Simulation summary

r2SCAN+rVV10 gives the reaction HCl(g) → HCl(surface, split or whole) on initially bare GaAs(110), after adsorbing 2.2 HCl per nm² (1.35 nm² cell) (remark: this method missed its lab check on metals) a ΔEr averaged over coverage from 0 to this value of -1.42 eV and a ΔEr averaged over the coverage interval starting at 0.7 nm⁻² and ending at this coverage of -1.48 eV.